Crystal & Symmetry & System & Method & Remark & Result \\
\hline
tetragonal FeCoPt$_{4}$Ni$_{4}$ & P4mm & - & optB88-vdW & - & net magnetization 0.9 μB per atom \\
orthorhombic La$_{3}$LuBiSb$_{3}$ & Amm2 & +0.75% biaxial strain parallel to (001) & r2SCAN meta-GGA & - & DOS near E$_{F}$ (about ±0.2 eV) 0.088 states/eV per atom; E$_{strain}$ 1.192 meV/atom; ⟨σ$_{∥}$⟩ (tension positive) 0.788 GPa \\
Ga3AlPAs3 & P3m1 & +2% biaxial strain in the (10-10) plane & PBEsol+SOC & - & calculated band gap 0.6 eV \\
orthorhombic H$_{5}$NCl$_{2}$ & Imm2 & - & r2SCAN+rVV10 & - & conduction-band effective mass 0.46 mₑ \\
rhombohedral ZrNb$_{3}$Fe & R3m & - & DFT (PBEsol) & - & average volume per atom 16 Å³ per atom \\
monoclinic RbTaCl$_{6}$ & C2/m & - & r2SCAN meta-GGA & doubtful & conduction-band effective mass 1.83 mₑ \\
monoclinic TiTa$_{2}$VS$_{8}$ & P2/m & - & r2SCAN+D3(BJ) & - & DOS near E$_{F}$ (about ±0.4 eV) 0.412 states/eV per atom; spin polarization ratio near the Fermi energy 32.41 %; G$_{Hill}$ 33.50 GPa; Young's modulus (Voigt–Reuss–Hill average) 80.38 GPa; largest local magnetic moment (spin contribution) 1.590 μ_B; polycrystalline Poisson's ratio ν (Hill average) 0.200 \\
hexagonal HgCdTe$_{2}$ & P6$_{3}$mc & - & PET-OMAD-S (machine-learned potential) & - & elastic stiffness coefficient c$_{44}$ 8.74 GPa; polycrystalline Poisson's ratio ν (Hill average) 0.379; aggregate compressional wave velocity V$_{P}$ 2.762 km/s; S-wave velocity of the polycrystalline material 1.219 km/s; Debye temperature from elastic wave velocities 125.9 K \\
AgC2N3 & Cmcm & - & HSE06+BSE & - & binding energy E$_{b}$ of the lowest-energy direct exciton 0.680 eV; E$_{opt}$ (first bright exciton) 3.727 eV; RI at 589 nm (incl. excitons) 2.133 \\
trigonal ZnBeSeTe & P3m1 & - & r2SCAN meta-GGA & - & crystal density 5.117 g/cm^3; mean distance to the closest neighbouring atom 2.403 Å; a-axis length 4.006 Å; c lattice constant 19.68 Å; ⟨d⟩ from the Be site to its 4 NNs 2.403 Å \\
trigonal Ge$_{5}$Si$_{10}$C & P3m1 & - & GFN1-xTB (tight binding) & - & DOS near E$_{F}$ (about ±0.4 eV) 0.153 states/eV per atom \\
tetragonal Fe$_{14}$CoNi & I4/mmm & - & WC & - & DOS near E$_{F}$ (about ±0.4 eV) 0.975 states/eV per atom; spin polarization ratio near the Fermi energy 8.28 %; largest local magnetic moment (spin contribution) 2.403 μ_B \\
rhombohedral Nb$_{2}$CoAl$_{3}$ & R$\bar{3}$m & - & RPA@r2SCAN & - & E$_{f}$ -0.4 eV/atom \\
YLuSi2O7 & C2 & on the lattice of YLuGe2O7 & r2SCAN meta-GGA & - & conduction-band effective mass 0.48 mₑ \\
rhombohedral BaPt$_{4}$O$_{8}$ & R$\bar{3}$m & - & r2SCAN-L & doubtful: a missing or small moment may come from starting with too little spin, or none & DOS near E$_{F}$ (about ±0.4 eV) 0.652 states/eV per atom \\
hexagonal CeAuGe & P6$_{3}$mc & - & mBEEF & doubtful: the average over energy may be far from the value at the Fermi level itself, and can even change the other way & DOS near E$_{F}$ (about ±0.2 eV) 0.683 states/eV per atom \\